GeNi7 (No. 225), Al-for-Ge substitution, 1 in every 4 substituted by r²SCAN => lattice constant a 7.019 Å, mean distance from the doped site to its 12 nearest neighbours 2.477 Å, change in volume per atom -0.103 %
AsIn6N5 (No. 157), neutral As antisite on the In site (site 3 of 3), 36-site supercell by MGGAC => computed widest gap near the Fermi level 0.529 eV, computed gap between filled and empty levels 0.529 eV
Ge2HfRh3 (No. 194) by GGA-PBEsol (remark: without LO-TO splitting) => highest zone-center phonon 254 cm-1
AlC2GaLu2 (No. 6) by r²SCAN => density 8.614 g/cm³, mean distance to the nearest neighbour 2.167 Å, mean distance from Al to its 2 nearest neighbours 2.038 Å
2H-VSe2 (P63/mmc), sheet, 3 layers by rVV10 => magnetic moment 0.32 μB/atom
CsInVCl6 (P312) by GGA-PBEsol (remark: not the ground state) => shear modulus (Hill average) 7.68 GPa, Young's modulus (Hill average) 20.23 GPa, elastic constant C11 36.96 GPa, elastic constant C12 16.84 GPa, elastic constant C13 11.44 GPa, elastic constant C33 21.26 GPa
Al3MgRu2 (No. 123) by HSE => density of states within about 0.2 eV of the Fermi level 0.181 states/eV per atom
CaF4Mg (No. 15) by HSE => volume 12.4 Å³/atom